Simulation summary

r2SCAN+rVV10 gives a surface W atom (bonded to 10 W, and to Ga and C of the adsorbate; 0.1 Å above the adsorbate-free surface's top heavy atom) beside reacted GaEt3 (split into C4H10Ga (on W) and C2H5 (on W)) on bare W(110) slab (surface coverage 0.88 nm⁻²) (remark: other products may be lower) a min. W-W bond distance of 2.71 angstrom, a length of the longest tungsten–tungsten bond of 3.28 angstrom, a substrate–adsorbate bond distance d(W–Ga) of 2.61 angstrom and a substrate–adsorbate bond distance d(W–C) of 2.64 angstrom.